Q: What does r²SCAN give for Pm6TeO12 [R-3]?
A: The ab-plane effective electron mass is 0.77 m_e and the electron mass parallel to the c-axis is 1.1 m_e.

Q: What does r²SCAN give for Cs₂AgPu₃O₁₂ [#166]?
A: The shortest Pu–O bond length is 1.82 Å, the shortest Ag–O bond length is 2.37 Å and the shortest Cs–O bond length is 3.27 Å.

Task: estimate the r²SCAN result for Fe2Pd6Pt [P21/c].
Answer: average Bader charge of Fe 0.88 e, average Bader charge of Pd -0.21 e and average Bader charge of Pt -0.48 e

Task: estimate the r2SCAN+U+rVV10 result for monoclinic CoC₂O₄·2H₂O.
Answer: distance to the convex hull 41 meV per atom and calculated density 2.61 g/cm³

Q: What does r2SCAN+rVV10 give for ThOI [R-3m]?
A: The number of electrons outside the atoms per formula unit is 0.08.

Task: estimate the r2SCAN+U result for Ba₃TiNb₂O₉ [#164].
Answer: ħω_p 3.12 eV, root mean square (RMS) electron velocity on the Fermi surface 4.76 ×10⁵ m/s, resistivity–mean free path product (ρλ) 24.8 ×10⁻¹⁶ Ω m², minimum unscreened plasma frequency 2.99 eV, ω_p,max 3.35 eV and resistivity × MFP along the best axis 21.6 ×10⁻¹⁶ Ω m²

Task: estimate the HSE06 result for Rb2AmTe3O12 [R-3m].
Answer: calculated bandgap 3.20 eV

Task: estimate the r2SCAN+rVV10 shifted to the HSE06 gap result for NaTlPb₂Br₆ [#146].
Answer: photon energy at which the direct absorption coefficient reaches 1 μm⁻¹ 3.46 eV, calculated excess of the optical onset over the energy gap 0.06 eV, photon energy at which the direct absorption coefficient reaches 10 μm⁻¹ 3.88 eV, direct-transition absorption coefficient α(589 nm) 0.00 per μm and ideal PCE at 0.5 μm absorber thickness (direct transitions only) 1.4 %

Task: estimate the r²SCAN result for Sr₂ScPt₃As₄ [#115].
Answer: shear modulus μ 34.7 GPa, modulus of elasticity 93.0 GPa, Poisson ratio 0.34, calculated density 8.83 g/cm³, hydrostatic bulk modulus 96.9 GPa and universal anisotropy 0.05

Q: What does r²SCAN give for VCr3Ir12 [P4/mmm]?
A: The volume is 13.8 Å3/atom.

Task: estimate the r²SCAN result for Rb₂Mg(SeO₄)₂·6H₂O [#14].
Answer: number of electrons in occupied 4p states per Rb atom 6.0, band center ε_4p − E_VBM of occupied Rb states -7.89 eV, number of electrons in occupied 1s states per H atom 0.4, band center ε_1s − E_VBM of occupied H states -6.28 eV, number of electrons in occupied 4p states per Se atom 1.4 and band center ε_4p − E_VBM of occupied Se states -4.61 eV

Q: What does HSE06 give for C₈H₂O₃Br₂ [#2]?
A: The calculated minimum direct band gap is 3.42 eV and the calculated band gap with SOC is 3.35 eV.

Q: What does r²SCAN give for Zr₄CoC₂ [#63]?
A: The elastic stiffness constant C44 is 89.6 GPa, the elastic stiffness constant C55 is 92.1 GPa and the elastic stiffness constant C66 is 117 GPa.

Q: What does r2SCAN+rVV10 shifted to the HSE06 gap give for C₃H₄EuN₄O₃ [#14]?
A: The long-wavelength index of refraction is 1.67, the high-frequency dielectric constant is 2.77, the index of refraction at 589 nm is 1.70, the long-wavelength Δn is 0.241, the Δn(589 nm) is 0.245 and the Abbe value is 21.

Q: What does r²SCAN give for PuWC₂ [#62]?
A: The V_zz(W) is 17.9 ×10²¹ V/m² and the η_Q(W) is 0.70.

Task: estimate the r²SCAN result for ordered Sc₃In₀.₂₅Al₀.₇₅ [#123].
Answer: V_zz(In) 1.28 ×10²¹ V/m², η_Q(In) 0.00, size of the In NMR quadrupolar coupling C_Q 24.0 MHz and highest In NQR frequency 4.00 MHz